Calculated properties

RbKUO4 [I4mm, #107]
functional: r2SCAN
theoretical minimum direct band gap with spin-orbit coupling: 1.87 eV

Cs3Ca2I7 [I4/mmm, #139]
functional: r2SCAN+rVV10
theoretical minimum direct band gap with spin-orbit coupling: 4.00 eV

chalcopyrite ZnSiSb2
functional: r2SCAN+rVV10
theoretical minimum direct band gap with spin-orbit coupling: 0.86 eV

RbSnF5 [C2/c]
functional: r2SCAN
theoretical minimum direct band gap with spin-orbit coupling: 5.82 eV

Rb3TeBr [Pnma]
functional: r2SCAN+rVV10
theoretical minimum direct band gap with spin-orbit coupling: 2.18 eV

(BIBr2)(BI3) [Pm, #6]
functional: r2SCAN+rVV10
theoretical minimum direct band gap with spin-orbit coupling: 2.82 eV

Hg2W2O7 [P2/c]
functional: r2SCAN
theoretical minimum direct band gap with spin-orbit coupling: 2.93 eV

Bi2CdZrO6 [R3]
functional: r2SCAN
theoretical minimum direct band gap with spin-orbit coupling: 3.07 eV

Pb2UO5 [C2/c, #15]
functional: r2SCAN
theoretical minimum direct band gap with spin-orbit coupling: 1.66 eV

Sr2CaTeO6 [Fm-3m, #225]
functional: r2SCAN
theoretical minimum direct band gap with spin-orbit coupling: 4.32 eV

LiAgSb2Se4 [P2/m, #10]
functional: r2SCAN
theoretical minimum direct band gap with spin-orbit coupling: 0.73 eV

Tl2CuGeBr5 [Cmc2_1, #36]
functional: r2SCAN+rVV10
theoretical minimum direct band gap with spin-orbit coupling: 1.06 eV